At the ωB97M-V//r2SCAN+rVV10 level, the reaction O-H* + BuCHCH2 → O-(BuCHCH2·H)* (BuCHCH2 = 1-hexene) on OH-terminated amorphous HfO2 (6.7 OH nm⁻²) (1.19 nm² surface unit cell) (remark: r2SCAN+rVV10 missed its lab check on barriers; one patch of a glass that a learned potential made) shows an activation barrier (from the adsorbed state) of 2.17 eV and a transition-state energy (relative to the separated reactants) of 1.23 eV.
According to PBEsol ΔSCF on r2SCAN+rVV10 geometries, an O atom (bonded to N, and to Si of the surface) of intact adsorbed Co(CO)3(NO) on clean Si(100)-p(2×2) surface with asymmetric dimers (0.85 nm⁻² coverage) (remark: its lab check passed, but had no case like this; less sure, as electrons probably drifted into a level that the hole pulls down) has a core-level O 1s binding energy (from the vacuum level of the adsorbate-free surface, calibrated to one measured line) of 536.44 eV.
According to harmonic transition-state theory on r2SCAN+rVV10//rev-vdW-DF2, the reaction Ir(hfac)(CO)2* + O* → Ir(CO)2* + CF3C(O)2CHC(CF3)O* on Ir(111) (hfac: hexafluoroacetylacetonate) (remark: the same calculation in rev-vdW-DF2 missed its lab check on barriers; only an estimate, as no saddle converged) has a log10 of the forward rate constant in s⁻¹ (200 °C, per site at unit coverages) of -9.5, a log10 of the forward rate constant in s⁻¹ (300 °C, per site at unit coverages) of -5.3, a log10 of the forward rate constant in s⁻¹ (400 °C, per site at unit coverages) of -2.3 and a log10 of the backward rate constant in s⁻¹ (300 °C, per site at unit coverages) of -2.6.
According to ωB97X-D3(BJ), gaseous n-C3F7OCF=CF2 (name: perfluoro(propyl vinyl ether)) has a least positive Hirshfeld charge on one F atom of -0.07 e, a most positive Hirshfeld charge on one F atom of -0.05 e, a least positive Hirshfeld charge on one C atom of 0.09 e, a most positive Hirshfeld charge on one C atom of 0.22 e and a Hirshfeld charge on the O atom of -0.13 e.
According to detailed balance with unit sticking on optB88-vdW//rev-vdW-DF2, CH3Cl on Ni-terminated δ-Ni2Si(100), indexed with b < a < c (remark: the same calculation in rev-vdW-DF2 missed its lab check on binding energies) has a log10 of the desorption rate constant in s⁻¹ (200 °C) of 7.3, a log10 of the desorption rate constant in s⁻¹ (300 °C) of 8.6 and a log10 of the desorption rate constant in s⁻¹ (400 °C) of 9.4.
At the PBE0-D3(BJ)/SMD//B3LYP-D4 level, Si–O bond cleavage by HF in the low-k organosilicate cluster model Si(CH3)2(OH)-OH in aqueous solution (explicit solvation by 3 further H2O, 1 mol dm⁻³ etchant, by an associative mechanism) (remark: this method missed its lab check; the change with temperature is unreliable) shows a log10 of the Eyring rate per bond in s⁻¹ (80 °C, 1 mol/L of etchant) of -1.5.
At the r2SCAN-D4//ωB97X-D3(BJ) level, the reactant complex of the gas-phase oxidative addition Rh(acac) + H2O → RhH(acac)(OH) (triplet; acac: acetylacetonate) (remark: not checked against measurements; a ground state's spin is unsure) shows an enthalpy at 298 K relative to the separated reactants of -70.6 kJ/mol.
At the RPBE on r2SCAN geometries level, Ru on C's site in Ti2AlC [P63/mmc] (remark: not checked against measurements) shows a solution energy (against bulk Ru and diamond) of 5.49 eV.
According to transition-state theory on rev-vdW-DF2//r2SCAN+rVV10, bis(ethylcyclopentadienyl)ruthenium adsorbed on a full inhibitor layer of 3-hexyne (bound by hexyne + H* → C6H11*; 3.0 per nm²), less one molecule per cell, on hydroxylated m-ZrO2(-111) with 4.5 bridging OH/nm² (supercell area 1.33 nm², p_gas = 10 Pa) (remark: not checked against measurements; the reference layer relaxed to a lower form; with estimated vibrations) has a log10 of the equilibrium fractional coverage by the intact molecule, ignoring reactions (250 °C) of -9.2.
At the ωB97M-V//PBE0-D3(BJ) level, gaseous Ga(NMe2)2 shows a ground-state spin multiplicity of 2.
At the r²SCAN level, a Ga atom (bonded to 4 O; 3.54 Å from the defect) at interstitial H (charge -1; as a hydroxyl; nearest metals Zn at 2.4 Å, Zn at 2.4 Å, Ga at 2.5 Å, In at 2.9 Å and Ga at 2.9 Å) in low-density amorphous InGaZnO4 (5.53 g/cm³) (remark: such values missed their lab check; a learned potential made the glass; metals trap two of the electrons, and in HSE06 such forms are almost never as stable as charge +1; includes a lasting rearrangement of the glass) shows a quadrupole coupling C_Q of ⁷¹Ga of 13.5 MHz and a field-gradient asymmetry η of 0.49.
According to ωB97X-D3(BJ), gaseous MoCp2Cl2⁻ (doublet, in loosely held pieces, anion of: dichlorobis(cyclopentadienyl)molybdenum) has a Hirshfeld charge on the Mo atom of 0.48 e, a least positive Hirshfeld charge on one Cl atom of -0.72 e, a most positive Hirshfeld charge on one Cl atom of -0.34 e, a Hirshfeld spin population on the Mo atom of 0.75, a lowest Hirshfeld spin population on one Cl atom of 0.00 and a highest Hirshfeld spin population on one Cl atom of 0.08.
At the B2GP-PLYP-D3(BJ)//ωB97X-D3(BJ) level, the gas-phase dissociative ionization e⁻ + IrOBr4 → IrBr4⁺ + O + 2 e⁻ (remark: not checked against measurements) shows a thermochemical threshold energy at 0 K of 11.73 eV.
At the r2SCAN ΔSCF on r2SCAN+rVV10 geometries level, an O atom (in C10H14IrO4; bonded to C and Ir; one of 4 alike) of the adsorbed product of the step N-H* + Ir(acac)3 → N-Ir(acac)2* + Hacac on (0001) surface of β-Si3N4 with NH2 and NH coverages of 6.0 and 6.0 nm⁻² (0.67 nm⁻² coverage) (remark: not checked against measurements; the product may have lower forms) shows an initial-state part of the O 1s shift (relative to O bonded to C and Ir in gaseous Ir(acac)3) of -0.07 eV.
According to CCSD(T)//ωB97X-D3(BJ), the gas-phase dissociative electron attachment e⁻ + GeH3(SiMe3) → GeH3 + SiMe3⁻ (remark: not checked against measurements) has a thermochemical threshold energy at 0 K of 2.35 eV.
According to r2SCAN on rescaled PBEsol geometries, decohesion at a (0001) layer of gallium atoms substituting for cobalt in cobalt metal [P6_3/mmc, #194] (Ga areal density 4.78 nm⁻², i.e. 1 per 4 in-plane primitive cells, uncharged cell, interlayer spacing 1.98 Å at the cut) (remark: not checked against measurements) has a relaxed work of separation (both faces together) of 3.65 J/m².
At the LDA on r2SCAN+rVV10 geometries level, a vacuum-separated HfO2 (001) slab containing 6 cation planes and constructed from the non-centrosymmetric orthorhombic structure (space group Pca2_1) ([001] polar axis, 1×2 in-plane cell, 2 × (OH⁻ added to the positive side, H⁺ to the negative side), 2 × Hf→Al substitution and 1 × O vacancy in each 52 Å² cell, dopants at mid-thickness) (remark: not checked against measurements; the doped film is only metastable; sensitive to the arrangement of H; its sign can depend on which middle layer the dopants took) shows a change on doping in the vacuum-level step (polarization's positive face minus polarization's negative face) of -0.36 eV.
At the r2SCAN-D4//ωB97X-D3(BJ) level, gaseous GeH3(NEt2) (name: (diethylamino)germane) (remark: not checked against measurements) shows a vertical ionization energy of 7.78 eV and an adiabatic ionization energy of 7.27 eV.
According to r2SCAN-D4//ωB97X-D3(BJ), the gas-phase dissociation MoCpH2 → MoH2 + Cp (remark: not checked against measurements) has a bond dissociation energy at 0 K of 3.23 eV.
At the ωB97M-V//ωB97X-D3(BJ) level, the electron-attachment-induced fragmentation of vapor-phase TaCl4(OCH2CF3) into TaCl3(OCH2CF3)⁻ and neutral Cl (remark: not checked against measurements; far from the other functionals; spin-contaminated) shows a thermochemical threshold energy at 0 K of 1.84 eV.
According to scalar-relativistic PBE0, an isolated pair of neutral V and Tl atoms (lowest electronic state found, relative to the separate atoms) (remark: not checked against measurements) has an interaction energy (0.3 Å apart) of 10352.0 eV, an interaction energy (0.35 Å apart) of 6909.8 eV, an interaction energy (0.4 Å apart) of 4720.8 eV, an interaction energy (0.45 Å apart) of 3331.0 eV, an interaction energy (0.5 Å apart) of 2420.7 eV and an interaction energy (0.6 Å apart) of 1341.1 eV.
At the HSE06 level, an O vacancy with added 2 F near the interface of HfO2/SiO2 on Si0.75Ge0.25(001) strained to Si (at a depth of 0.1 Å in a-SiO2 from interface 1, its boundary with the upper Si0.75Ge0.25(001) surface) (remark: one site in one model; this method missed its lab check) shows an isotropic Si-29 hyperfine coupling of the atom with the most spin (charge state +1) of -361.7 MHz.
According to r2SCAN+rVV10, an isolated Fe atom on suspended single-layer h-BN containing a hexavacancy whose 6 edge atoms are each passivated by one H (remark: this method missed its lab check; a lower path may be missing) has an energy relative to the free atom (at the transition state for passing through) of 0.27 eV, an energy relative to bulk Fe (at the transition state for passing through) of 5.15 eV and an energy relative to an adatom on the pristine sheet (at the transition state for passing through) of 0.66 eV.
According to a mean-field microkinetic model on r2SCAN+rVV10//rev-vdW-DF2 (worse than guessing on published processes), CoSi growth by thermal ALD (Co(TMEDA)Cl2 → SiHCl3 → H2) on Co/Si-terminated CoSi(100) (doses: 10 Pa for 2 s then 100 Pa for 10 s then 100 Pa for 10 s, with 5 s purges, tmeda: tetramethylethylenediamine) (remark: this model missed its lab check; growth from the precursor alone may be false; the precursor already loosens a ligand as it lands; the model has no sink for the precursor's carbon, so any that stays limits growth; some by-products' volatility is assumed; the slab's lower magnetic state isn't used; self-limited growth) has a net Co growth per cycle (300 °C) of 5.1 atoms/nm² and a net Si growth per cycle (300 °C) of 5.2 atoms/nm².
According to PBE0-D3(BJ)//ωB97X-D3(BJ), gaseous TiI (name: titanium monoiodide) (remark: not checked against measurements) has an adiabatic ionization energy of 6.86 eV and an adiabatic electron affinity of 1.11 eV.
At the r²SCAN level, the Sb_Si substitutional defect at the (112) symmetric [1-10]-tilt grain boundary in C11b WSi2 (lowest-energy site, one solute atom per 0.82 nm²) shows a shortest Sb-Si distance from the solute of 2.60 Å, a shortest Sb-W distance from the solute of 2.77 Å, a Bader charge of the Sb solute of 0.06 e and a Voronoi volume of the Sb solute of 18.3 Å³.
At the ωB97X-D3(BJ) level, the transition state of the gas-phase reaction C6H5NH2 + Si(OH)(OSiH3)3 → H2O + Si(OSiH3)3(NHC6H5) (singlet path; second reactant: a molecular model of a lone silanol; surface modeled: silica) shows a magnitude of the imaginary frequency of 1203 cm-1 and a total Hirshfeld charge on the first reactant's atoms of 0.22 e.
According to RPBE on rescaled r2SCAN geometries, a freestanding nanowire (growth direction [2-1-10], diameter 0.65 nm) of vanadium disilicide [P6_222, #180] (V4Si8 per period, 12 atoms in total) (remark: partly reconstructed from the ideal cut; functionals differ widely on its moments) has a density of states at the Fermi level of 0.667 states/(eV atom).
According to ωB97M-V//ωB97X-D3(BJ), the gas-phase dissociation BMe(PH3)⁺ (rearranged) → B(PH3)⁺ + CH3 (remark: not checked against measurements; a structure keeps a stray imaginary mode) has a dissociation energy at 0 K of 4.72 eV.
At the HSE06 on r2SCAN+rVV10 geometries level, wurtzite Al0.75Sc0.25N with B on 12.5% of the cation sites (stress-free, one quasi-random Al30Sc12B6N48 cell) (remark: this method missed its lab check) shows a calculated band gap (counting any defect levels) of 3.26 eV.
According to B3LYP-D4/C-PCM, H2PO4⁻-assisted hydrolysis of the Si–N bond in Si(NHSiH3)2(OH)-NHSiH3 (a silicon nitride cluster model) in aqueous solution (explicit solvation by 3 further H2O, 1 mol dm⁻³ etchant, by an associative mechanism) (remark: this method missed its lab check; ωB97M-V's Si-N barriers are far below those from measured etch rates) has a Gibbs energy rise at 25 °C (between the two points that set ωB97M-V's barrier) of 70.7 kJ/mol.
At the r²SCAN level, an O atom (bonded to 1 In and 2 Ga at 1.86 to 2.14 Å) in indium gallium oxide (amorphous, 1 In per 2 Ga) (defect-free, melt-quenched sample 2) (remark: such values missed their lab check; a learned potential made the glass) shows a quadrupole coupling C_Q of ¹⁷O of 3.22 MHz and a field-gradient asymmetry η of 0.20.